NiCo3B2 (Fmm2) | r2SCAN | net magnetic moment μ: 0.70 μB/atom
AuCrTe2 (R-3m), (10-10) slab, 3.4 Å film | r2SCAN | average DOS within approximately ±0.2 eV of the Fermi level: 0.462 states/eV per atom | spin polarization near the Fermi level: 64.28 % | maximum spin magnetic moment on a single atom: 3.675 μB